Computed values

[r2SCAN+rVV10] a single Mo adatom on Ta(110) with Ir in a quarter of its top layer (remark: the added element's arrangement is assumed): nearest-neighbor Ta distance at the saddle point of the minimum-barrier hop = 2.40 Å, height above the topmost atom of the clean surface at the saddle point of the lowest-barrier hop = 1.87 Å, Bader charge at the saddle point for the most favorable hop = -0.27 e, magnitude of the Hirshfeld atomic spin population N↑ − N↓ of the adatom at the easiest hop's saddle point = 1.41 μB